Simulation summary

Formula & Case & Theory & Remark & Shortest Si-H distance (center to ligand) [Å] & Longest Si-H distance (center to ligand) [Å] & Shortest Si-O distance (center to ligand) [Å] & Longest Si-O distance (center to ligand) [Å] & Smallest H-Si-H angle [degrees] & Largest H-Si-H angle [degrees] \\
\hline
gaseous SiH3(OAc)⁻ & doublet, anion of: (acetato)silane & ωB97X-D3(BJ) & the ion is at best metastable & 1.505 & 1.539 & 1.740 & 1.902 & 96 & 110 \\